Compound	Symmetry	Case	Functional	Remark	Binding energy of the lowest-energy configuration found (positive = attractive) [eV]
Cu (copper)	No. 225	Al-B pair (Al on Cu's site and interstitial B), supercell size: 108 sites	PBEsol on rescaled r2SCAN geometries	not checked against measurements; the lone B has another site of nearly the same energy; may not be converged with the k-mesh	0.002